DFT results

PBEsol run on L21 MnCo2Si, (110) facet, thickness t = 5.9 Å finished: surface formation energy = 2.48 J/m2
PBEsol run on tetragonal NiCuAl2 (No. 123), (110) facet, thickness t = 8.2 Å finished: surface formation energy = 1.51 J/m2
r²SCAN run on orthorhombic B5N2P3 (No. 44), (010) facet, thickness t = 14.8 Å (remark: doubtful: it includes the strain energy of another functional's geometry) finished: surface formation energy = 1.74 J/m2
PBE+D3(BJ) run on cubic CsRbSnBr6 (No. 216), (110) facet, thickness t = 7.9 Å (remark: doubtful: it includes the strain energy of another functional's geometry) finished: surface formation energy = 0.20 J/m2
rSCAN run on tetragonal GaAl2PAs2 (No. 119), (100) facet, thickness t = 8.0 Å (remark: doubtful: it includes the strain energy of another functional's geometry) finished: surface formation energy = 0.84 J/m2
PBEsol+D3(BJ) run on orthorhombic ordered CuIn0.5Al1.5 (No. 42), (110) facet, thickness t = 8.6 Å (remark: doubtful: it includes the strain energy of another functional's geometry) finished: surface formation energy = 1.60 J/m2
r²SCAN run on cotunnite-type BaH2, (010) facet, thickness t = 10.3 Å finished: surface formation energy = 0.53 J/m2
PBE+D3 run on rutile GeO2 (P42/mnm), (001) surface, 7.3 Å film (remark: doubtful: it includes the strain energy of another functional's geometry) finished: surface formation energy = 2.29 J/m2
PBEsol run on tetragonal MnCoAl2 (No. 123), (110) facet, thickness t = 7.9 Å finished: surface formation energy = 2.34 J/m2
LDA run on rock-salt MgSe (Fm-3m), (110) surface, 5.8 Å film (remark: doubtful: it includes the strain energy of another functional's geometry) finished: surface formation energy = 1.02 J/m2
PBEsol run on tetragonal YSc2InN4 (No. 139), (100) facet, thickness t = 11.6 Å finished: surface formation energy = 1.04 J/m2
SevenNet-l3i5 (machine-learned potential) run on orthorhombic ordered K0.5Na0.5LiTe (No. 51), (110) facet, thickness t = 9.3 Å finished: surface formation energy = 0.28 J/m2
PBE run on monoclinic ordered Hf0.5Zr0.5O2 (No. 4), (100) facet, thickness t = 10.1 Å (remark: doubtful: it includes the strain energy of another functional's geometry) finished: surface formation energy = 1.78 J/m2
PW91 run on wurtzite ZnO (P63mc), (10-10) surface, 8.4 Å film (remark: doubtful: it includes the strain energy of another functional's geometry) finished: surface formation energy = 1.06 J/m2
PBE run on monoclinic ordered Hf0.5Ti0.5O2 (No. 13), (001) facet, thickness t = 10.3 Å finished: surface formation energy = 1.04 J/m2
rigid-ion Morse (force field) run on LiNbO3-type ZnSnO3 (No. 161), (11-20) facet, thickness t = 8.0 Å finished: surface formation energy = 1.96 J/m2